Calculated properties

DFT (r2SCAN) run on MoZrTaS6, isolated sheet, same cell size and shape as MoZrTaSe6 finished: net magnetic moment = 0.33 μB/atom